Simulation summary

Compound; Symmetry; Case; Theory; Remark; Result
cobalt phosphosulphide(100); Pmn21, orthorhombic; slab thickness = 13.4 Å; r2SCAN meta-GGA; -; "average nearest-neighbor distance 2.153 angstrom; distance between the top and bottom atomic planes of the slab 12.09 angstrom; min. internuclear distance 2.098 angstrom"
Ge5Si2C; Cmm2, orthorhombic; neutral interstitial Cu atom, 32 atoms per supercell, pure elements as reference; rMS-RPBEl; doubtful: it includes the strain energy of another functional's geometry; E_f 1.14 eV
RuPdGeSi; Pmn21; Zn substituting for Si, 1 in 8; DFT (PBEsol); -; substitutional energy 1.59 eV
CdPb2S2Se; P1, triclinic; -; r2SCAN meta-GGA; -; volume per atom 26.9 Å³/atom
A15 wolfram; -; -; r2SCAN+SOC; -; density of states N(E) averaged over approximately EF ± 0.4 eV 0.364 states/eV per atom
ZrSe2Cl2; -; sheet; HSE06 hybrid DFT; -; electron affinity χ 4.12 eV
AuCu3-type Sn3U(111); -; slab thickness = 10.5 Å; DFT-LDA; not the ground state; density of states N(E) averaged over approximately EF ± 0.2 eV 2.321 states/eV per atom
AlGaSe3; -; Ga-site Ge in a sheet, substituted fraction x = 1/6; HSE12s; doubtful; electron affinity χ 4.75 eV
Al6Rh5Ru; Immm, orthorhombic; Al-site Ga (next to 6 Rh and 2 Ru), substituted fraction x = 1/12; rev-vdW-DF2; -; density of states N(E) averaged over approximately EF ± 0.4 eV 0.179 states/eV per atom
Rb3Na2AuSb2; R-3m; Si substituting for Sb, 1 in 8; mBEEF; -; "net spin magnetization integrated over the cell 1 μ_B; largest on-site spin moment 0.170 μ_B"
TlScNa2Cl6; R3, rhombohedral; neutral native Cl interstitial, simulation box of 40 atoms; DFT (PBEsol); -; "calculated largest spacing between adjacent energy levels near the Fermi level 2.421 eV; calculated E_LUMO − E_HOMO 0.143 eV"
ordered InSe0.5S0.5; P63mc, hexagonal; In-site Ga (site 1 of 4), substituted fraction x = 1/24; HSE06+D3(BJ); -; "calculated largest spacing between adjacent energy levels near the Fermi level 1.438 eV; calculated E_LUMO − E_HOMO 1.438 eV"